Simulation summary

compound, space group, case, functional, remark, result
Ca₃N₆YZr₂, -, "(010) surface slab, thickness ≈ 10 Å, indexed as {11-20} in the underlying hexagonal cell, Sr substituted for the outermost Ca", PBEsol, -, average nearest-neighbor distance ⟨dNN⟩ 2.211 angstrom; z_max − z_min of the atomic positions 8.991 angstrom; separation between a replacement atom and the closest atom in the rest of the thin film 2.648 angstrom
Rb2PtAs2, Cmcm, "(100) surface, 13.2 Å film", r²SCAN, -, average nearest-neighbor distance ⟨dNN⟩ 2.830 angstrom; distance between the top and bottom atomic planes of the slab 11.94 angstrom; closest atom–atom distance 2.435 angstrom
HgS₂Zr, "C2/c, monoclinic", "(100) slab, 6.2 Å slab", PBEsol, -, average nearest-neighbor distance ⟨dNN⟩ 2.609 angstrom; distance between the top and bottom atomic planes of the slab 5.600 angstrom; closest atom–atom distance 2.426 angstrom
Cu₃Ga₆La₂, "P-62m, hexagonal", "(10-10) slab, 19.7 Å slab", r²SCAN, -, average nearest-neighbor distance ⟨dNN⟩ 2.594 angstrom; distance between the top and bottom atomic planes of the slab 17.75 angstrom; closest atom–atom distance 2.382 angstrom
ordered W₀.₇₅Mo₀.₂₅, "I4/mmm, tetragonal", "(100) slab, 8.9 Å slab", r²SCAN, -, average nearest-neighbor distance ⟨dNN⟩ 2.676 angstrom; distance between the top and bottom atomic planes of the slab 6.605 angstrom; closest atom–atom distance 2.669 angstrom
InVCGe, R3m, "sheet, 1 layer", rev-vdW-DF2, -, average nearest-neighbor distance ⟨dNN⟩ 2.321 angstrom; z_max − z_min of the atomic positions 4.974 angstrom; lattice parameter along the a axis 2.969 angstrom
BiInMg, "F-43m, cubic", "(110) slab, 12.4 Å slab", r²SCAN, -, average nearest-neighbor distance ⟨dNN⟩ 2.991 angstrom; distance between the top and bottom atomic planes of the slab 9.912 angstrom; closest atom–atom distance 2.908 angstrom
Sc6AgTe2, P-62m, "(10-10) surface, 20.2 Å film", r²SCAN, -, average nearest-neighbor distance ⟨dNN⟩ 2.896 angstrom; distance between the top and bottom atomic planes of the slab 18.31 angstrom; closest atom–atom distance 2.751 angstrom
BaF₆Os, "R-3m, rhombohedral", "(11-20) slab, 3.8 Å slab", HSE06, -, average nearest-neighbor distance ⟨dNN⟩ 2.034 angstrom; distance between the top and bottom atomic planes of the slab 2.653 angstrom; closest atom–atom distance 1.935 angstrom
GeRu₂SiY, "I4mm, tetragonal", "(100) slab, 4.2 Å slab", r²SCAN, -, average nearest-neighbor distance ⟨dNN⟩ 2.438 angstrom; distance between the top and bottom atomic planes of the slab 2.860 angstrom; closest atom–atom distance 2.317 angstrom
Ca6PdAu5, Cmmm, "(010) surface, 22.6 Å film", r²SCAN, -, average nearest-neighbor distance ⟨dNN⟩ 3.042 angstrom; distance between the top and bottom atomic planes of the slab 20.37 angstrom; closest atom–atom distance 2.949 angstrom
Nb₃Pt₂Ti₄, -, "(10-10) surface slab, thickness: approx. 8 Å, indexing: ordered cell, substitution: Pd for outermost Pt", PBEsol, -, average nearest-neighbor distance ⟨dNN⟩ 2.610 angstrom; z_max − z_min of the atomic positions 6.154 angstrom; separation between a replacement atom and the closest atom in the rest of the thin film 2.562 angstrom
GaAl4N5, I-4, "(100) surface, 13.9 Å film", HSE06, -, average nearest-neighbor distance ⟨dNN⟩ 1.866 angstrom; distance between the top and bottom atomic planes of the slab 13.35 angstrom; closest atom–atom distance 1.808 angstrom
AgPtScZn, "F-43m, cubic", "(110) slab, 4.5 Å slab", r²SCAN, -, average nearest-neighbor distance ⟨dNN⟩ 2.632 angstrom; distance between the top and bottom atomic planes of the slab 2.860 angstrom; closest atom–atom distance 2.583 angstrom
YNi4ZnSn2, R-3m, "(11-20) surface, 8.4 Å film", r²SCAN, -, average nearest-neighbor distance ⟨dNN⟩ 2.498 angstrom; distance between the top and bottom atomic planes of the slab 6.763 angstrom; closest atom–atom distance 2.363 angstrom
orthorhombic BFO, -, "(001) slab, 10.7 Å slab", PBEsol, not the ground state, average nearest-neighbor distance ⟨dNN⟩ 1.963 angstrom; distance between the top and bottom atomic planes of the slab 9.784 angstrom; closest atom–atom distance 1.817 angstrom